Calculations on ordered CaSiAs1.5P0.5 (C2, no. 5) with r2SCANh yield a calculated least direct gap of 2.27 eV, a calculated band gap with spin-orbit coupling of 1.84 eV, a density of 3.47 g/cm³ and an energy above competing phases of 62 meV/atom.